Calculated properties

Within r2SCAN, the (100) facet of cubic CaNiGe₃ (#223) (NM calculation) is found to have a surface energy of 0.6 J/m². The (001) surface of Ta5H4S2 (I4/mmm) was studied in r2SCAN, where its surface energy equals 0.2 J/m². Within r2SCAN, the (102) facet of tetragonal Ti₂TaO₅N (#109) is found to have a surface energy of 0.9 J/m². Within r2SCAN, the (111) facet of monoclinic NiAlO₂ (#12) is found to have a surface energy of 1.1 J/m². The (111) surface of La2LuThN4 (P2/m) was studied in r2SCAN, where its surface energy equals 0.9 J/m². Within r2SCAN, the (111) facet of cubic ScCo₂ (#227) is found to have a surface energy of 2.0 J/m². Within r2SCAN, the (101̄0) facet of hexagonal YNi₄B (#191) (NM calculation) is found to have a surface energy of 2.2 J/m². The (110) facet of orthorhombic CsInO₂ (#33) was studied in r2SCAN, where its surface energy equals 0.6 J/m².